Calculated properties

- H diffusion along the coincidence interface of Ru(0001) with Al-terminated α-Al2O3(0001), 3:1 heterointerface supercell, azimuthal angle 30°, misfit strain of -1.6% and -1.6% accommodated in Al2O3: r²SCAN (remark: this method missed its lab check; an idealized interface; some host atoms leave their sites in the lowest form; the cell's two interfaces act on each other across the thin layer) energy of the interstitial H above the most stable state of H there 0.00 eV
- Ti_2 adsorbed on bare NiSi(010) in the Pnma setting with b as the shortest cell edge, most stable structure found, including reactions with the surface: RPBE (remark: the same calculation in r2SCAN+rVV10 missed its lab check; may include a change of the surface itself; it reacts with the surface, and a lower structure may well be missing; the thin slab distorts; the surface is metastable, as it has a lower form) binding energy per atom against isolated adatoms (positive if bound) 0.17 eV, energy per atom relative to the bulk metal -0.71 eV
- Cl on O's site in amorphous In-Ga-Zn oxide (In:Ga:Zn = 1:1:2), at an O site originally bonded to Ga at 1.88 Å, Zn at 2.02 Å, Zn at 2.07 Å, Zn at 2.08 Å, Fermi level at the conduction band minimum, against ½Cl2 and ½O2: HSE06 (remark: a learned potential made the glass; not checked against measurements; one site in one model; may include the glass's own relaxation) formation energy (charge +1) 1.47 eV
- vanadium mononitride (VN) in P-6m2, #187, Cl bound to the N vacancy: PBEsol on rescaled r²SCAN geometries (remark: not checked against measurements; the lowest interstitial has a host atom off its site, which may take a high barrier to reach; in the undisturbed crystal it would dissolve less, bind to vacancies much more strongly and perhaps move faster; the small cell strains the interstitial, raising its energy) log10 of the vacancies per host atom needed to trap half of the Cl (100 °C) -109.3, log10 of the vacancies per host atom needed to trap half of the Cl (400 °C) -60.3, log10 of the vacancies per host atom needed to trap half of the Cl (800 °C) -37.7
- amorphous In-Ga-Zn oxide (In:Ga:Zn = 1:4:1), Ga atom (bonded to 6 O; 3.85 Å from the defect) at an O vacancy holding two H (charge 0; as two H on metals; the missing O was bonded to 1 In, 1 Ga and 1 Zn; nearest metals Ga at 1.7 Å, Zn at 2.1 Å, In at 2.3 Å, Ga at 3.3 Å and Ga at 3.7 Å): HSE06 on r²SCAN geometries (remark: such values missed their lab check; a learned potential made the glass) quadrupole coupling C_Q of ⁷¹Ga -27.1 MHz
- monoclinic (P21/c) HfO2 with Mg on 6.25% of the cation sites and compensating vacancies on 3.12% of the O sites, clamped to the polar phase's (111) plane at 0% biaxial strain, in its own lowest orientation, one quasi-random Hf30Mg2O62 cell: HSE06 on r²SCAN+rVV10 geometries (remark: not checked against measurements; the monoclinic phase is strongly distorted) energy relative to the polar Pca21 film 7.7 meV per formula unit
- diamond cubic silicon in Fd-3m, #227, interstitial Cr paired with Au on a lattice site, net magnetization 3 μB (q = 0), 4 μB (q = -1): HSE06 (remark: such values missed their lab check) relaxation energy (charge 0, from the geometry of charge -1) 0.11 eV, Huang Rhys factor (charge 0, from the geometry of charge -1) 6.7, effective phonon energy (charge 0, along the 0/-1 configuration coordinate) 16 meV, relaxation energy (charge -1, from the geometry of charge 0) 0.09 eV, Huang Rhys factor (charge -1, from the geometry of charge 0) 6.2, effective phonon energy (charge -1, along the 0/-1 configuration coordinate) 15 meV
- Al3 Ni2 in P-3m1, #164, vacancy-mediated migration of Cu, on the Ni sublattice, in a pair with one Ni vacancy: RPBE on r²SCAN geometries (remark: not checked against measurements) solute-vacancy binding energy (positive if they attract) 0.04 eV